First-principles data

crystal & case & functional & remark & ΔE(triplet → singlet) [kJ mol⁻¹] \\
\hline
gaseous Mo(NH2)2Cl2 & - & PBE0-D3(BJ)//ωB97X-D3(BJ) & - & 22.6 \\
gaseous Ru(SiH2Cl)Cl3 & - & ωB97M-V//ωB97X-D3(BJ) & - & 11.2 \\
gaseous Ni(N(CH3)2)(acac) & acac: acetylacetonate & r²SCAN-D4//ωB97X-D3(BJ) & the singlet is spin-contaminated, so the true gap may be twice this & 22.3 \\
gaseous Ru(NH2)2Cl4 & - & PW6B95-D3(BJ)//ωB97X-D3(BJ) & the singlet is spin-contaminated, so the true gap may be twice this; spin-contaminated; a species has a lower, rearranged form & 1.9 \\
gaseous Mo(NH2NH)CpCl2 & - & PBE0-D3(BJ)//ωB97X-D3(BJ) & - & 24.5 \\
gaseous Mo(OH)4 & - & PBE0-D3(BJ)//ωB97X-D3(BJ) & the singlet is spin-contaminated, so the true gap may be twice this & 32.1 \\
gaseous Ni(EtCp)(CH3) & - & r²SCAN-D4//ωB97X-D3(BJ) & the singlet is spin-contaminated, so the true gap may be twice this & 27.5 \\
gaseous Re(SiH2Cl)Cl4 & - & PW6B95-D3(BJ)//ωB97X-D3(BJ) & the singlet is spin-contaminated, so the true gap may be twice this; strong spin-orbit coupling is left out & 26.7 \\
gaseous Mo(CH3)2Cl2 & - & r²SCAN-D4//ωB97X-D3(BJ) & the singlet is spin-contaminated, so the true gap may be twice this & 47.3 \\